DFT results

[HSE06 hybrid DFT] full-Heusler GaCo2Fe, +2.4% biaxial strain in the (001) plane, other dimensions held: net magnetization = 1.62 μB/atom; vs measured: unstrained GaCo2Fe (Fm-3m): saturation moment per atom 1.29 μB (at 4.2 or 5 K)
[HSE12] ordered Sn0.5Ge0.5O in P4mm, -3% biaxial strain in the (001) plane: calculated direct gap Eg,dir = 3.008 eV
[GGA-PBEsol] RbB2NbO6 in R-3: lowest Γ-point phonon frequency excluding acoustic modes (imaginary reported as negative) = 74.67 cm^-1, mean clamped-ion dielectric constant = 3.686, long-wavelength index of refraction (isotropic average) = 1.920, birefringence (ne − no) = -0.364; vs measured: RbB2NbO6 (phase not stated): refractive index 1.757 (at 589 nm, least principal value)
[r2SCAN meta-GGA] InCdWF6 in P312 (remark: doubtful: the cells may be in different spin or electronic states, so their differences needn't come from the stated change): mean nearest-neighbor separation = 2.132 Å
[r2SCAN meta-GGA] Al4NiPtRh2 in R-3m, +4.5% shear strain between [1-100] and [0001]: mean nearest-neighbor separation = 2.526 Å, shortest center-to-vertex distance in the Al coordination polyhedron = 2.493 Å, maximum distance from Al to its first-shell neighbors = 3.108 Å
[HSE06 hybrid DFT] Ga2InAlP3As in Cm: calculated electronic band gap = 2.06 eV
[HSE06 hybrid DFT] tin disulfide in Pbcn (remark: doubtful: it includes the strain energy of another functional's geometry): formation enthalpy = -0.21 eV/atom; vs measured: SnS2 (P-3m1): formation enthalpy -40 kcal/mol (298 K)
[SevenNet-l3i5 (machine-learned potential)] ZrHf2N in Immm: formation enthalpy = -0.95 eV/atom
[HSE06 hybrid DFT] PdTaS2 in P-6m2: lowest Γ-point phonon frequency excluding acoustic modes (imaginary reported as negative) = 85.00 cm^-1
[r2SCAN meta-GGA] GaCd2NaSeS3 in Cm: static dielectric constant κ = 8.5
[r2SCAN meta-GGA] Co2NbTaSi2 in P-4m2, -0.75% biaxial strain in the (001) plane: static dielectric constant κ = 29.3
[DFT-LDA] r-boron nitride in R3m, +2% biaxial strain in the (0001) plane, other dimensions held: energy relative to the unstrained structure = 22.29 meV/atom, ⟨σ∥⟩ (tension positive) = 21.30 GPa
[r2SCAN meta-GGA] Zn4SeS2Te in Cm, +2.4% uniaxial strain along [100]: average volume per atom = 22.7 Å3/atom
[GW (G0W0 from r2SCAN)] MgAg2GeSe4 in I-42m: calculated direct gap Eg,dir = 1.265 eV
[r2SCAN meta-GGA] zincblende Sn0.5Ge0.5, at 2 GPa: unit cell dimension a = 6.059 Å, density = 5.713 g/cm3, mean nearest-neighbor separation = 2.624 Å, shortest center-to-vertex distance in the Sn coordination polyhedron = 2.624 Å, maximum distance from Sn to its first-shell neighbors = 2.624 Å, dilatation ΔV/V = -3.297 %
[GGA-PBEsol] AgB in P-3m1, on the lattice of PtB: N(E) within ~0.2 eV of EF = 0.393 states/eV per atom, Fermi velocity averaged over the Fermi surface = 6.793 10⁵ m/s, direction-averaged ωp = 7.231 eV, basal-plane Drude plasma energy ħω_p = 7.295 eV, Drude ħω_p (c-axis component) = 7.101 eV, bulk resistivity × MFP, directional mean = 7.822 10⁻¹⁶ Ω m²